* bare InP(110) following chlorine adsorption, 1.4 × 10¹⁴ cm⁻² Cl added, 1.47 nm² surface cell: RPBE//r2SCAN+rVV10 (remark: a rebuilt layer, which a real surface needn't reach; r2SCAN+rVV10 missed its lab check on level shifts) vacuum level shift relative to the unmodified surface, referenced to the electrostatic potential deep in the slab 0.58 eV
* the gas-phase oxidative addition Rh(C2H4)(acac) + PH3 → RhH(C2H4)(acac)(PH2), acac: acetylacetonate: ωB97X-D3(BJ) (remark: the bond is only partly broken in the product) q_Hirshfeld(Rh) in the product 0.29 e
* interstitial silicon near the interface of SiO₂ on Si₃N₄, 6.6 Å into a-Si₃N₄ from interface 2, q = +4: 4 N neighbours, q = -2: 1 H + 2 N + 1 Si neighbours: HSE06 (remark: one site in one model; a metastable level; includes a wider rearrangement of the stack; the defect moves or rebonds away from this site; not converged with the cell's size; its depth differs with its charge; this method missed its lab check) thermodynamic transition level ε(-1/-2) relative to the valence band maximum of amorphous Si₃N₄ 3.04 eV, conduction band minimum of amorphous Si₃N₄ minus the (-1/-2) charge transition level 1.40 eV, thermodynamic transition level ε(-1/-2) relative to the valence band maximum of amorphous SiO₂ 5.38 eV, conduction band minimum of amorphous SiO₂ minus the (-1/-2) charge transition level 2.09 eV
* orthorhombic (Pca2_1) Hf₀.₅Zr₀.₅O₂(001) ferroelectric capacitor with Ti-terminated TiN(111) electrodes at zero bias, N = 8 cation planes, ordered alloy, strained rock-salt TiN fitted to the film, atomically sharp single-domain model, polarization referenced to cubic fluorite, Ru replacing the electrode metal in the plane touching the top interface, polarization directed toward the top interface: PBEsol on r2SCAN+rVV10 geometries (remark: the same calculation in HSE06 missed its lab check) conduction-band offset from the electrode Fermi level (P away from the interface) 0.94 eV, φBn at the interface where P points from the film into the electrode 2.39 eV, depth of the valence-band maximum below the electrode Fermi level (P away from the interface) 3.16 eV, p-type SBH (polarization into the interface) 1.71 eV
* non-crystalline In-Ga oxide of metal composition In:Ga = 1:5, H atom (of a hydroxyl; nearest O at 0.973 and 1.90 Å; its O has Ga at 2.02 Å (which has 5 O), Ga at 2.03 Å (5 O)) at interstitial H (charge -1; as a hydroxyl; nearest metals Ga at 2.3 Å, Ga at 2.5 Å, Ga at 2.6 Å, Ga at 2.7 Å and Ga at 2.9 Å): LAK on r2SCAN geometries (remark: such values missed their lab check, which had only other elements; a learned potential made the glass; metals trap two of the electrons, and in HSE06 such forms are almost never as stable as charge +1; includes a lasting rearrangement of the glass) nuclear quadrupole coupling constant C_Q of ²H 0.267 MHz, EFG asymmetry parameter η 0.05
* amorphous indium gallium zinc oxide with an atomic ratio of In:Ga:Zn = 1:4:1, In atom (bonded to 6 O at 2.12 to 2.42 Å), quenched sample no. 3, free of defects: r2SCAN with semicore states (remark: such values missed their lab check, which had only other elements; a learned potential made the glass) ¹¹⁵In NQCC (C_Q) -105 MHz
* a single Al adatom at a B step (with a triangular microfacet), with Ni in every second site of its edge, of Al(111): r2SCAN+rVV10 (remark: the adatom is metastable, as it's lower once it enters or rearranges the surface; the clean slab's structure differs between functionals; the added element's arrangement is assumed) distance to the nearest Ni atom at the step's foot 2.40 Å, Hirshfeld spin moment, absolute value, at the step's foot 0.00 μ_B
* monoclinic gallium oxide, Ti_Ga-Li_Ga associate, charge +2, spin 3/2, on the Ga site with 4 O at a mean 1.84 Å and the Ga site with 6 O at a mean 2.00 Å, about Cs symmetry, nucleus: Ga with 6 O at 1.93 to 2.05 Å, 2.03 Å from the atom with the most spin, mean of 2 alike: PBEsol on HSE06 geometries (remark: the ground state is unsure; the isotropic part lacks core polarization) gallium-69 contact hyperfine constant -24.6 MHz, axial hyperfine coupling constant b of ⁶⁹Ga (with A∥ = a + 2b) -0.26 MHz